| Formula | Symmetry | Theory | Result |
|---|---|---|---|
| Ba3La2MoO9 | P-3m1 | DFT-r2SCAN | principal component of the electric field gradient at the lanthanum site 4.11 ×10²¹ V/m²; quadrupole asymmetry parameter for lanthanum 0.00; unsigned quadrupole coupling constant (QCC) of La 20.5 MHz; highest zero-field quadrupole resonance frequency of the La nuclei 4.38 MHz; principal component of the electric field gradient at the molybdenum site -0.93 ×10²¹ V/m²; quadrupole asymmetry parameter for molybdenum 0.00 |
| InGa₈Al₂ | C2/m, #12 | DFT-r2SCAN | In 5s PDOS at E_F (states/eV/In atom) 0.078; In 5p PDOS at E_F (states/eV/In atom) 0.21; Ga 4s PDOS at E_F (states/eV/Ga atom) 0.091; Ga 4p PDOS at E_F (states/eV/Ga atom) 0.25; Al 3p PDOS at E_F (states/eV/Al atom) 0.22 |